Simulation summary

Compound, Space group, Case, Method, Remark, Result
BaMgZn2Ga2 (11-20), No. 164, 8.8 Å film, SevenNet-0 (machine-learned potential), -, surface energy 0.53 J/m2
ZrSn4S7Se3, No. 156, "P_Se defect (site 1 of 3), 1 in 9", r2SCAN meta-GGA, doubtful: it includes the strain energy of another functional's geometry, substitution energy 2.09 eV
LaTi2Ir2, No. 139, -, BEEF-vdW, -, density of states within about 0.4 eV of the Fermi level 0.916 states/eV per atom
AgCu4Al3 (11-20), No. 156, 6.8 Å film, HISS, doubtful: it includes the strain energy of another functional's geometry, surface energy 1.10 J/m2